hexagonal La2O3 (P-3m1), Co on La's site, charge -1, spin 3/2, about C3v symmetry
functional: PBEsol on HSE06 geometries
total spin-up minus spin-down population of the Co atoms: 2.51 electrons
total spin-up minus spin-down population of the La atoms: 0.04 electrons
total spin-up minus spin-down population of the O atoms: 0.45 electrons

MgO (Fm-3m), Co on Mg's site, charge 0, spin 3/2, about D2h symmetry
functional: r²SCAN on HSE06 geometries
total spin-up minus spin-down population of the Co atoms: 2.66 electrons
total spin-up minus spin-down population of the Mg atoms: 0.01 electrons
total spin-up minus spin-down population of the O atoms: 0.33 electrons

HfZrO4 (Pc), Co on Hf's site, polar orthorhombic phase, Hf and Zr in alternate (001) planes, charge -2, spin 3/2, about C1 symmetry
functional: PBEsol on HSE06 geometries
total spin-up minus spin-down population of the Co atoms: 2.60 electrons
total spin-up minus spin-down population of the Hf atoms: 0.01 electrons
total spin-up minus spin-down population of the O atoms: 0.36 electrons
total spin-up minus spin-down population of the Zr atoms: 0.02 electrons